Computed values

crystal, system, method, remark, isotropic hyperfine constant a(²⁵Mg) [MHz], axial component b of the ²⁵Mg hyperfine tensor (A∥ = A_iso + 2b) [MHz]
theta-Al2O3, "complex of a magnesium dopant on an aluminum site and an aluminum monovacancy, charge -1, spin 3/2, on the Al site with 4 O at a mean 1.77 Å and the Al site with 6 O at a mean 1.93 Å, about Cs symmetry, nucleus: Mg with 6 O at 1.99 to 2.15 Å, part of the defect, 3.56 Å from the atom with the most spin", r2SCAN on HSE06 geometries, the ground state is unsure; the isotropic part lacks core polarization, 0.29, -0.06